Within CCSD(T)//ωB97X-D3(BJ), gaseous Te(SiH3)2 (name: bis(silyl)tellurium) (remark: not checked against measurements) is found to have a vertical ionization energy of 8.55 eV, an adiabatic ionization energy of 8.24 eV, an adiabatic electron affinity of 0.26 eV and an anion vertical detachment energy of 1.66 eV.